DFT results

With DFT-r2SCAN, we obtain for C bound to the Ru vacancy in AlRu [#221] (C next to 2 Al and 3 Ru, including the vacancy's formation, C taken from diamond, removed Ru referred to the pure element) (remark: not checked against measurements; a site further from the vacancy may bind it more) a solution energy without ZPE correction of 2.95 eV. Calculations on O bound to the Si vacancy in RuSi [#221] (O next to 1 Si, including the vacancy's formation, O taken from O2 gas, removed Si referred to the pure element) with DFT-r2SCAN (remark: not checked against measurements) yield a solution energy without ZPE correction of 0.82 eV and a dissolution energy including zero-point vibrational energy of 0.85 eV. With DD-PBE0 on r2SCAN geometries, we obtain for an excess Rh atom in a SiC:H dielectric with 42% H (charge +1, Fermi level at mid-gap, mean over cells' lowest sites) (remark: not checked against measurements; the glass is a bond-switching model) a solution energy relative to a free rhodium atom of -3.39 eV. With r2SCAN+rVV10 on rescaled r2SCAN geometries, we obtain for vacancy-trapped iodine in W [#229] (I next to 14 W, including the vacancy's formation, I taken from HI with release of H2) (remark: not checked against measurements) a solution energy without ZPE correction of 5.07 eV and a heat of solution with the ZPE correction calculated in r2SCAN of 5.09 eV. Calculations on a Cl interstitial (Cl(i)) in AlCo [#221] (most stable site, Cl next to 4 Co and 2 Al, Cl taken from Cl2 gas) with DFT-r2SCAN (remark: not checked against measurements; run without spin, though r2SCAN would give the crystal moments; the small cell strains the interstitial, raising its energy) yield a solution energy without ZPE correction of 7.70 eV and a dissolution energy including zero-point vibrational energy of 7.76 eV. With DFT-r2SCAN, we obtain for Cl bound to the Ru vacancy in Al3Ru2 [#139] (Cl next to 4 Ru and 5 Al, one Al atom moved from its own site to a site of Ru, including the vacancy's formation, Cl taken from HCl with release of H2, removed Ru referred to the pure element) (remark: not checked against measurements) a solution energy without ZPE correction of 4.84 eV and a dissolution energy including zero-point vibrational energy of 4.85 eV. Calculations on substitutional Co on the Ta site (CoTa) in Si2Ta [#180] with DFT-r2SCAN (remark: not checked against measurements) yield a solution energy of Co relative to bulk Co and bulk Ta of 2.34 eV. With PBEsol on r2SCAN geometries, we obtain for substitutional Li on the Ti site (LiTi) in Si3Ti5 [#193] (the lowest of the inequivalent sites) (remark: not checked against measurements) a solution energy of Li relative to bulk Li and bulk Ti of 1.56 eV. With PBE0-D3(BJ) on r2SCAN+rVV10 geometries, we obtain for one Kr atom in a-SiO2 (1 OH per 6 Si, Si36O75H6 supercell) (at one cell's lowest site, centred 3 Å from the nearest atom of the undisturbed glass, closest contact Kr to O 3.15 Å) (remark: not checked against measurements; the glass is a bond-switching model) a solution energy (relative to the free gas, negative if bound) of -0.19 eV. Calculations on Ru on Al's site in Al3Sc [Pm-3m] with RPBE on r2SCAN geometries (remark: not checked against measurements) yield a solution energy of Ru relative to bulk Ru and bulk Al of -0.51 eV. Calculations on one Ne atom in Si36F8O68 model of FSG (SiOF) containing 7 atom % F (at one cell's lowest site, centred 3.03 Å from the nearest atom of the undisturbed glass, closest contact Ne to F 3.03 Å) with rev-vdW-DF2 on r2SCAN+rVV10 geometries (remark: not checked against measurements; the glass is a bond-switching model) yield a solution energy (relative to the free gas, negative if bound) of -0.10 eV. Calculations on O bound to the C vacancy in AlCTi2 [#194] (O next to 6 Ti, including the vacancy's formation, O taken from O2 gas, removed C referred to the pure element) with DFT-r2SCAN (remark: not checked against measurements) yield a solution energy without ZPE correction of -3.63 eV and a dissolution energy including zero-point vibrational energy of -3.59 eV. With HSE06 on r2SCAN geometries, we obtain for copper interstitial in amorphous As2Se3 (charge -1, Fermi level at mid-gap, mean over cells' lowest sites) (remark: not checked against measurements; a learned potential made the glass; the guest binds to a flaw of the glass in some cells) a solution energy relative to a free copper atom of -3.29 eV. With r2SCAN+rVV10, we obtain for one CH4 molecule in SiO2 (amorphous, ordinary density, from bond switching) (at one cell's lowest site, centred 3.2 Å from the nearest atom of the undisturbed glass, closest contact H to O 2.65 Å) (remark: not checked against measurements; the glass is a bond-switching model) a solution energy (relative to the free gas, negative if bound) of -0.34 eV and a ZPE correction to the solution energy of 0.04 eV. With DD-PBE0 on r2SCAN geometries, we obtain for amorphous SiBCN with 8% H and one added Ca atom (charge 0, mean over cells' lowest sites) (remark: not checked against measurements; the glass is a bond-switching model; the guest binds to a flaw of the glass in some cells; the glass settled further in some cells) a solution energy relative to a free calcium atom of -5.13 eV. Calculations on a Pt interstitial (Pt(i)) in NiSi [#62] with PBEsol on r2SCAN geometries (remark: not checked against measurements; it pushes an atom of Ni off its site) yield a solution energy of Pt relative to bulk Pt of 0.55 eV. With optB86b-vdW on r2SCAN geometries, we obtain for substitutional Si on the C site (SiC) in CTa2 [#164] (remark: not checked against measurements) an E_sol(Si), μ_Si = E_bulk(Si), μ_C = E(diamond) of 4.04 eV. With HSE06 on r2SCAN geometries, we obtain for an extra Cu atom in densified amorphous SiO2 (charge 0, mean over cells' lowest sites) (remark: not checked against measurements; the glass is a bond-switching model) a solution energy relative to a free copper atom of 0.16 eV. Calculations on F trapped at a vacancy of Nb in NbAl3 [I4/mmm] (F next to 2 Al, including the vacancy's formation, F taken from HF with release of H2, removed Nb referred to the pure element) with DFT-r2SCAN (remark: not checked against measurements) yield a solution energy without ZPE correction of 2.54 eV and a dissolution energy including zero-point vibrational energy of 2.47 eV. Calculations on vacancy-trapped oxygen in Co [#194] (ferromagnetic, O next to 5 Co, including the vacancy's formation, O taken from O2 gas) with r2SCAN on rescaled RPBE geometries (remark: not checked against measurements; this functional tends to overestimate metals' moments) yield a solution energy without ZPE correction of 0.36 eV and a solution energy including RPBE zero-point energy of 0.39 eV. Calculations on one N2 molecule in AlN (amorphous) (at one cell's lowest site, centred 2.19 Å from the nearest atom of the undisturbed glass, closest contact N to N 2.27 Å) with rev-vdW-DF2 on r2SCAN+rVV10 geometries (remark: not checked against measurements; a learned potential made the glass; for the intact gas, which may also react with the glass; the gas is partly an ion, which semilocal DFT favours) yield a solution energy (relative to the free gas, negative if bound) of 2.95 eV. Calculations on iridium interstitial in amorphous Ti37Al27C36 (relaxed from the largest voids, mean over sites) with RPBE on r2SCAN geometries (remark: not checked against measurements; a learned potential made the glass) yield a solution energy relative to bulk Ir of -1.36 eV. With HSE06 on r2SCAN geometries, we obtain for one additional Mg atom in normal-density a-SiO2 (bond-switching model) (charge +2, Fermi level at mid-gap, mean over cells' lowest sites) (remark: not checked against measurements; the glass is a bond-switching model) a solution energy relative to a free magnesium atom of -2.02 eV. Calculations on Al on N's site in HfN [Fm-3m] (rich limits set by the pure elements or spontaneous vacancies, ignoring other compounds) with optB86b-vdW on r2SCAN geometries (remark: not checked against measurements) yield a solution energy of Al under Hf-rich conditions, relative to bulk Al of 4.96 eV and a solution energy of Al under N-rich conditions, relative to bulk Al of 6.62 eV.